DFT results

hydroxylated m-HfO₂(-111) with 2.3 terminal OH, 2.3 bridging OH and 2.3 H₂O per nm², N atom (bonded to 2 C and Hf, and to Hf of the surface) of intact adsorbed Hf(NEtMe)4, θ = 0.76 nm⁻²
functional: r2SCAN on r2SCAN+rVV10 geometries
remark: at best metastable, as a reacted form is lower; a bond of the surface opens
N Bader charge (ground state): -1.26 e
Q_Bader of N (final state, incl. core-hole charge): -1.19 e
screening electrons gained by the adsorbate with the core hole (Bader count, which overstates charge transfer): 0.17

a-InGaZnO (In:Ga:Zn = 1:2:1), O atom (bonded to 1 In, 2 Ga and 1 Zn; 3.21 Å from the defect) at interstitial H (charge -1; as a hydroxyl; nearest metals Ga at 2.4 Å, Zn at 2.6 Å, In at 3.0 Å, Ga at 3.1 Å and Ga at 3.5 Å)
functional: r²SCAN
remark: such values missed their lab check; a learned potential made the glass; it may ionize in a larger cell; metals trap two of the electrons, and in HSE06 such forms are almost never as stable as charge +1
¹⁷O C_Q: 4.48 MHz
electric-field-gradient (EFG) asymmetry η: 0.47

m-ZrO₂, Os_Zr center, charge +2, spin 1, about C1 symmetry, nucleus: Zr with 7 O at 2.04 to 2.27 Å, 3.46 Å from the atom with the most spin
functional: PBEsol on HSE06 geometries
remark: hardly checked against measurements for such a metal; the isotropic part is numerically unsure by about 3 MHz; the isotropic part lacks core polarization
isotropic ⁹¹Zr HFCC: -7.15 MHz

hydroxylated α-cristobalite SiO₂(101) (single silanols, 4.9 OH/nm²), band of the O-H stretch of hydrogen-bonded OH bonded to Si (one mode per cell) at the reacting site after the step O-Ru(C5H5)* + H2O → O-Ru(OH)* + CpH (earlier: RuCp2 binds at O-H and loses Cp as CpH), cell area 1.6 nm²
functional: rev-vdW-DF2
remark: such values missed their lab check in r2SCAN+rVV10; the product may have lower forms
harmonic frequency: 3225 cm⁻¹

4H-SiC, Ti_Si–C_Si, lowest formation energy configuration for each q
functional: r²SCAN
remark: not checked against measurements
lowest eigenvalue of the elastic dipole tensor in charge state -1, with the Fermi level at the VBM (positive for lattice expansion): -8.7 eV
intermediate principal component of the defect elastic dipole in charge state -1, Fermi energy at the valence-band maximum, positive for a defect that expands the host: -5.2 eV
elastic dipole tensor, max. principal value (q = -1, EF at VBM, > 0 for expansion): 0.5 eV

diamond-cubic Ge [Fd-3m, No. 227], P_Ge–B_Ge, at the measured lattice, charge 0, C3v symmetry, local vibrational mode: the 2nd highest of 4, mainly a stretch of P-B
functional: GGA-PBEsol
harmonic vibrational frequency (64-site supercell, single k-point): 508 cm⁻¹

hydroxylated α-Al2O3(0001), with 5.1 terminal OH and 5.1 bridging OH per nm², recoil ejection of OH from the surface, kick along the outward normal to the group OH as a whole, which has 1 O-Al bond to the surface and whose O lies 0.61 Å below the highest atom, 1.37 nm² cell at 0 K
functional: RPBE on r2SCAN geometries
remark: not checked against measurements
energy to remove a neutral OH fragment to infinity without any relaxation: 5.62 eV

perovskite BaTiO3 with 1 K for Ba and 1 Nb for Ti in 8 formula units, one quasi-random cell, stress-free, space group Cm, pseudocubic axes a ≤ b ≤ c
functional: LDA
remark: not checked against measurements
cell length a: 3.952 Å
length of lattice vector b: 3.953 Å
lattice constant c: 3.953 Å
volume per f.u.: 61.76 Å3
⟨B–X–B⟩ angle (B = octahedral cation, X = bridging anion): 174.2 °
greatest deviation of any interaxial angle from 90°: 0.1 °

Ti-decorated Σ9 (221)[1-10] symmetric tilt grain boundary in fcc Ir, replacing Ir, 2.25 solute atoms per nm²
functional: PBEsol + Landauer transport
remark: the same calculation in r2SCAN missed its lab check on pure metals' clean boundaries; may not be converged
impurity-induced excess boundary resistance (resistance × area): 0.154 fΩ m²
area-normalized resistance: 0.764 fΩ m²
mean probability of electron backscattering at the interface: 60.2 %
Landauer G/A: 0.7875 ×10¹⁵ S/m²

the first transition state in the aqueous oxidation of the Si-Ge bond of Si(GeH3)2(OH)-GeH3 (a cluster model of SiGe) by H2O2 with NH3, 3 further explicit waters, etchant at 1 mol/L, its parts already together, multistep oxidation; at this point: Si-O forms
functional: ωB97M-V/SMD//B3LYP-D4
Wiberg bond index of the Si–Ge bond to the leaving group: 0.93
q_IAO(central Si): 0.69 e
leaving Ge atom charge (IAO): 0.18 e
Si-O Wiberg bond order (forming bond): 0.15

ScN [Fm-3m, No. 225], tensile axis ∥ [110], all other σij = 0
functional: RPBE
remark: not checked against measurements; in r2SCAN an instability sets in before the peak
ε_eng at peak tensile stress: 27.5 %

Ni(NO)(ads) on Ni₂Al₃(10-11) with Al termination
functional: rev-vdW-DF2
remark: this method missed its lab check; a ligand is bound by another atom than usual; some starts fell apart, so it may be short-lived
formation energy w.r.t. Ni(s) + NH₃(g) + H₂O(g) + H₂(g): 1.04 eV